Compound, Symmetry, Method, Remark, Formation energy from the elements [eV/atom]
Rh2ZnPdBi8, I4/mmm, r2SCAN+SOC, -, -0.05
tetragonal Bi3Hf4Sc4As, I4mm, r²SCAN, -, -0.58
cubic Rh3Nb, Pm-3m, LDA, doubtful: it includes the strain energy of another functional's geometry, -0.54
hexagonal NbTiCN, P-6m2, BLYP, doubtful: it includes the strain energy of another functional's geometry, -1.20
MgSc5Ir4, P4/mmm, HSE06, doubtful: it includes the strain energy of another functional's geometry, -1.01
AgSbF6, Fm-3m, rSCAN, doubtful: it includes the strain energy of another functional's geometry, -2.24
monoclinic In4Cu2Au, C2/m, PET-MAD-S 1.6 (machine-learned potential), -, -0.11
LaZnPO, P4/nmm, r²SCAN, -, -2.09
hexagonal Ga3Ba2Ge, P6/mmm, PBEsol, -, -0.55
HoRh2B2C, I4/mmm, r²SCAN, not the ground state, -0.70
In3GaAl4Sb7As, Pm, vdW-DF2, -, -0.25
Pb4SnSe2Te3, Imm2, HSE06, -, -0.46
tetragonal NbZrSb, I4/mmm, r²SCAN, -, -0.63
orthorhombic GaAlIrZr, Cmc2_1, PBEsol, -, -0.75
tetragonal Sn8Au2NiCo, I4/mmm, LDA, -, -0.06
tetragonal ordered Sr0.5Ca0.5Se2, P4/nbm, WC, doubtful: it includes the strain energy of another functional's geometry, -1.34
trigonal In2Au5Sb2, P-3m1, PET-OMat-S (machine-learned potential), doubtful: it relaxed to a cell whose proportions differ from the given one's by over 8%, -0.08
Au5Cu4Ga2, C2/m, SevenNet-l3i5 (machine-learned potential), -, -0.07
tetragonal Ca4GeTe5, I4, HSE06, -, -1.45
cubic ScCs3F6, Fm-3m, MS0, -, -3.35
cubic ordered GaP0.25Sb0.75, P-43m, PBEsol, -, -0.14
orthorhombic HgTlAsS3, Cmce, SevenNet-0 (machine-learned potential), -, -0.23
AlGa4Sb3Se3, Pmm2, r²SCAN, -, -0.41
cubic Sr6GeO8, Fm-3m, PBEsol, -, -2.59